TaMoN (space group P4/nmm, #129) | DFT (PBEsol) | formation energy: -0.89 eV per atom